First-principles data

Q: What does LDA give for SSeSr3Te (C2/m)?
A: The hole mass (harmonic mean over directions) is 0.386 m_e.

Q: What does rev-vdW-DF2 give for Bi3S2Sb3Se4Te3 (P1)?
A: The hole mass (harmonic mean over directions) is 0.247 m_e and the energy of mixing from Bi6Se4S2Te3 and Sb6Se4S2Te3 in the P-1 structure is -1.357 meV/atom.

Q: What does PBEsol give for Ag4Hf2S4SeTe (Cm) (remark: doubtful)?
A: The hole mass (harmonic mean over directions) is 0.435 m_e.

Task: estimate the r2SCAN result for CaO8SrY4 (Amm2) (remark: doubtful).
Answer: hole mass (harmonic mean over directions) 1.445 m_e

Task: estimate the LDA result for Br12GePb4Sn (C2/m).
Answer: hole mass (harmonic mean over directions) 1.786 m_e

Q: What does PBEsol give for Cs4BiSbO5 (Cm) (remark: doubtful)?
A: The hole mass (harmonic mean over directions) is 3.586 m_e.

Q: What does LDA give for Na2PtS2 (Immm)?
A: The hole mass (harmonic mean over directions) is 1.098 m_e.

Q: What does PBEsol give for NaPSe3 (P-1) (remark: doubtful)?
A: The hole mass (harmonic mean over directions) is 0.541 m_e.

Task: estimate the HSEsol result for a sheet of In2Si2Te5S (remark: doubtful).
Answer: hole mass (harmonic mean over directions) 0.239 m_e

Q: What does SCAN+rVV10 give for LuTeH (P-6m2)?
A: The hole mass (harmonic mean over directions) is 0.182 m_e.

Q: What does rMS-RPBEl give for HfO6S2TiZr2 (C2) (remark: doubtful)?
A: The hole mass (harmonic mean over directions) is 1.030 m_e.

Q: What does r2SCAN give for O2Sn (P6_3/mmc) (remark: doubtful)?
A: The hole mass (harmonic mean over directions) is 3.512 m_e.

Task: estimate the LDA result for ZrHf2Se6 (P-31m).
Answer: hole mass (harmonic mean over directions) 0.282 m_e

Q: What does LDA give for a sheet of W2Mo3S9Se (Cm) (2 layers)?
A: The hole mass (harmonic mean over directions) is 1.000 m_e.

Q: What does SCAN+rVV10 give for K4Pd2Se3Te (Cm) (remark: doubtful)?
A: The hole mass (harmonic mean over directions) is 1.486 m_e.

Experimentally, Se (amorphous) has a shear modulus of 3.69 GPa (derived from measured elastic constants), a Young's modulus of 10.3 GPa (293 K) and a Poisson's ratio of 0.315 (ultrasonic sound velocity). Experimentally, Se (trigonal, P3121) has a hole mass of 1.4 m_e (density-of-states).
Task: estimate the r2SCAN+D3(BJ) result for Se (C2/c) (remark: doubtful: it relaxed to a cell whose proportions differ from the given one's by over 8%).
Answer: hole mass (harmonic mean over directions) 0.298 m_e, shear modulus (Hill average) 8.22 GPa, Young's modulus (Hill average) 20.70 GPa and Poisson's ratio (Hill average) 0.259